Simulation summary

| Compound | System | Method | Remark | Result |
|---|---|---|---|---|
| non-crystalline In-Zn oxide of metal composition In:Zn = 1:3 | H atom (neighbours Zn at 1.59 Å (which has 3 O), Zn at 1.88 Å (4 O); nearest O at 2.40 and 2.59 Å) at an O vacancy holding one H (charge -1; as H on metal; the missing O was bonded to 1 In and 3 Zn; nearest metals Zn at 1.5 Å, Zn at 1.7 Å, Zn at 1.8 Å, Zn at 2.6 Å and Zn at 2.9 Å) | LAK on r2SCAN geometries | such values missed their lab check, which had only other elements; a learned potential made the glass; metals trap two of the electrons, and in HSE06 such forms are almost never as stable as charge +1 | C_Q(²H) 0.081 MHz; asymmetry parameter of the nuclear quadrupole interaction 0.07 |
| H2O adsorbate on a clean Cu2O(111) substrate | coverage 0.81 per nm², intact | r2SCAN+rVV10 | - | adsorption energy, defined as E(adsorbate/surface) − E(surface) − E(free adsorbate) -1.04 eV |